First-principles data

K2BaPtO4 [I-4m2], Sb substituting for Pt, 1 in 4 by TM (remark: doubtful: it includes the strain energy of another functional's geometry) => energy of substitution -3.39 eV
Hf1 Ni1 P2 [P4/nmm, tetragonal], Al at the Ni position (AlNi), substitution level 1/8 by MS1 (remark: doubtful: it includes the strain energy of another functional's geometry) => energy of substitution 0.63 eV
Mg3AuN [Pm-3m], O substituting for N, 1 in 8 by hybrid DFT (HSE06) (remark: doubtful) => energy of substitution -3.29 eV
pyrite-type RuO2, Pt at the Ru position (PtRu), substitution level 1/8 by DFT (r2SCAN) => energy of substitution 1.56 eV
As1 S1 [P2_12_12_1, orthorhombic], Se at the S position (SeS) (site 1 of 2), substitution level 1/16 by HSE06+D3(BJ) (remark: doubtful: it includes the strain energy of another functional's geometry) => energy of substitution 0.24 eV
ordered In0.125Al0.875P0.5As0.5 [Pm, monoclinic], Te at the P position (TeP) (site 2 of 4), substitution level 1/16 by DFT (LDA) (remark: doubtful: it includes the strain energy of another functional's geometry) => energy of substitution 1.43 eV
Ba2Zn2O2SeTe [P3m1], As substituting for Se, 1 in 4 by r²SCAN+D3(BJ) => energy of substitution 2.40 eV
Cd2 Mg1 Se3 [P1, triclinic], Bi at the Se position (BiSe) (site 1 of 6), substitution level 1/12 by DFT (r2SCAN) => energy of substitution 3.28 eV